## Ga2InN4Sc (space group P3m1, #156), under uniaxial strain of +1% in the [0001] direction
GW (G₀W₀@PBE) results
calculated Eg: 1.91 eV

## ordered SnS1.5Se0.5 (space group Cm, #8), at a pressure of 3 GPa
r2SCAN+D3(BJ) results
calculated Eg: 0.95 eV

## Li2O2Zn (space group P21/c, #14)
LDA results
calculated Eg: 2.27 eV

## CNNb2 (space group R-3m, #166), +0.75% equibiaxial strain in (10-10)
PBEsol results
calculated Eg: 0.00 eV

## CaZn3O4 (space group I-42m)
HSE06@PBE results
calculated Eg: 3.16 eV

## HfZrO4 (space group Cmmm), at 8 GPa
GW (G₀W₀@LDA) results
calculated Eg: 5.59 eV

## HfZr2TiO8 (space group P-42m), -1.5% biaxial strain in the (001) plane
PBE results
calculated Eg: 3.34 eV

## NiTe (space group P63/mmc, #194), lattice fixed to that of PdTe
PBEsol results
calculated Eg: 0.00 eV

## alpha-quartz SiO2 (space group P3221), +3% uniaxial strain along [0001]
PW91 results
calculated Eg: 5.59 eV
experiment: unstrained SiO2 (quartz, P3121): band gap = 9.0 eV (approximate)

## ordered In0.75Al0.25Sb (space group Cm, #8), +2% equibiaxial strain in (010)
PBEsol results
calculated Eg: 0.00 eV

## AlGa3PSb3 (space group P3m1, #156), lattice fixed to that of Ga3AlAsSb3
PBE results
calculated Eg: 0.00 eV

## SSeTi (space group P3m1, #156)
r2SCAN+D3(BJ) results
calculated Eg: 0.00 eV

## Al2In4P3Sb3 (space group Cm, #8), +1.5% equibiaxial strain in (001)
PBEsol results
calculated Eg: 0.00 eV

## rock-salt MgS (space group Fm-3m)
HSE06@PBE results
calculated Eg: 3.86 eV

## marcasite-type P2Ru (space group Pnnm, #58), under uniaxial strain of +2% in the [100] direction
LDA results
calculated Eg: 0.32 eV
experiment: unstrained P2Ru (Pnnm): optical gap = 0.8 eV (298 K)

## Cl2CsITi (space group P4/mmm, #123)
PBE results
calculated Eg: 0.00 eV